First-principles data

Au(001) deposited on tetragonal zirconia-type ZrO2(101) by r²SCAN+rVV10 → film–substrate separation 2.08 Å
Rh(001) deposited on Al-terminated Ti2AlC(0001) by r²SCAN+rVV10 → film–substrate separation 1.72 Å
Pd(001) deposited on HfGeO4(001) by r²SCAN+rVV10 → film–substrate separation 2.02 Å
Pd(001) on ZrSi(111) (FeB structure) by r²SCAN+rVV10 → film–substrate separation 0.88 Å
Ni(001) deposited on Sb2O3(100) by r²SCAN+rVV10 → film–substrate separation 1.98 Å
Co(0001) on V-ended V2AlC(0001) (211 MAX structure) by r²SCAN+rVV10 → film–substrate separation 2.10 Å
Co(0001) deposited on CaWO4(001) by r²SCAN+rVV10 → film–substrate separation 1.61 Å
Cu3Au(111) on LaAlO3(10−14) (rhombohedral perovskite structure) by r²SCAN+rVV10 → film–substrate separation 1.99 Å